Computed values

Calculations on nordenskiöldine (CaSn(BO3)2) with Boltzmann equation in r2SCAN yield a proportion of κ_L due to wave-like phonon tunnelling at 300 K (Boltzmann equation, r2SCAN) of 2.26 %, a ratio of κ_L in the most conductive direction to that in the least conductive at 300 K (Boltzmann transport, r²SCAN) of 1.68, a worst-direction phonon thermal conductivity k_ph at 300 K (Boltzmann transport, r2SCAN) of 7.68 W/m·K, an average phonon linewidth-to-frequency ratio at 300 K from the Boltzmann transport equation with r2SCAN of 1.25 %, a κ_l,avg (300 K, phonon BTE, r2SCAN) of 11.18 W/m·K and an isotropically averaged lattice contribution to the thermal conductivity for a crystallite size of 20 nm at 300 K (DFT, r2SCAN) of 4 W/m·K.

With BSE on r2SCAN, we obtain for BiZn2VO6 (P-1) an O K-edge linear dichroism of 3.38 Mb and an E_CBM − E_peak for the first O K-edge XANES peak (BSE) of 2.2 eV.

With r2SCAN meta-GGA, we obtain for SrY4Mg5 (P4/mmm) (remark: the magnetic order is undecided) a maximum local magnetic moment of 0.13 μB, a magnetic polarization J of 0.01 T and an abs(P(E_F)) of 4 %.

Calculations on CaB2C6 (Amm2) with r2SCAN+rVV10 yield a mass density of 2.17 g/cm3 and an energy of cohesion of 6.98 eV atom⁻¹.